{"compound": "1L CuGaP2S6 (CuInP2S6 prototype)", "system": "homogeneous switching at fixed cell", "method": "r2SCAN+rVV10", "remark": "not checked against measurements", "switching barrier [meV per 10-atom cell]": 217.36}